Calculated properties

free-standing (100) slab of antipolar orthorhombic (Pbca) ZrO2 with 6 cation layers, indices for (a, b, c) = (10.1, 5.3, 5.1) Å, 2 NH3(ads) per 27 Å² on each side / one-shot HSE06 on r2SCAN+rVV10 orbitals and geometries (remark: not checked against measurements; the lowest empty level may be a vacuum state; sensitive to the arrangement of H; the k-mesh can miss a band edge) / depth of the conduction band minimum below the vacuum level, averaged over both faces: 0.57 eV / computed electronic band gap (counting any surface states): 4.83 eV
T-phase (P42/nmc) Hf0.5Zr0.5O2 (110) film with 6 layers of metal ions and vacuum on both sides, indexed on a 3.6 × 3.6 × 5.2 Å cell, Hf and Zr in alternate planes, at +1.5% biaxial strain, bare, held to its symmetry / HSE06 on r2SCAN+rVV10 geometries (remark: not checked against measurements; keeps its phase only while its symmetry is held; the k-mesh can miss a band edge) / electron affinity from the bulk CBM, averaged over both surfaces: 2.84 eV
T-phase (P42/nmc) HfO2 (101) film with 6 layers of metal ions and vacuum on both sides, indices for (a, b, c) = (3.6, 3.6, 5.2) Å, 2 H2O(ads) per 45 Å² on each side / r2SCAN+rVV10 (remark: not checked against measurements; sensitive to the arrangement of H; the k-mesh can miss a band edge) / bulk-referenced EA on the higher-vacuum-level side of the slab: 2.33 eV / electron affinity χ of the lower-E_vac face, referenced to the bulk conduction band minimum: 2.25 eV